Simulation summary

formula	case	functional	remark	initial-state Ga 1s binding-energy shift (relative to its element's mean in the defect-free film) [eV]	initial-state Ga 1s binding-energy shift (relative to the same atom without the defect) [eV]
InGaZnO₄ in a low-density amorphous state at 5.24 g/cm³	Ga atom (bonded to 4 O; 2.78 Å from the defect) at an O vacancy holding one H (charge -1; as H on metal; the missing O was bonded to 2 In and 2 Zn; nearest metals In at 1.7 Å, Zn at 1.8 Å, In at 2.1 Å, Zn at 2.3 Å and Ga at 3.4 Å)	r2SCAN	not checked against measurements; a learned potential made the glass; it may ionize in a larger cell; metals trap two of the electrons, and in HSE06 such forms are almost never as stable as charge +1; without the cell's charged background, about 0.2 eV higher per unit of positive charge; with the core hole its sign may differ	0.02	0.11